Computed values

Within HSE06 ΔSCF on r²SCAN+rVV10 geometries, a surface Al atom (bonded to 3 N and F; 1.8 Å below the adsorbate-free surface's top heavy atom) beside intact adsorbed HNMe2 on AlN(0001), with three F for every four top Al atoms (coverage 1.00 per nm²) (remark: its lab check passed, but had no case like this; the slab has an unscreened polarization field; the slab's own field lowers the top's lines by roughly 0.55 eV against the substrate's; a bond of the surface opens) is found to have an Al 2p3/2 CLS relative to the substrate component of 0.85 eV.
Within HSE06 ΔSCF on r²SCAN+rVV10 geometries, a surface Al atom (bonded to 3 O, and to Cl of the adsorbate; 0.2 Å below the adsorbate-free surface's top heavy atom) beside intact adsorbed ZrCl4 on bare amorphous Al2O3 substrate (coverage 0.90 per nm²) (remark: its lab check passed, but had no case like this; one small patch, and a learned potential made the glass; at best metastable, as a reacted form is lower) is found to have an Al 2p3/2 CLS relative to the substrate component of 0.07 eV.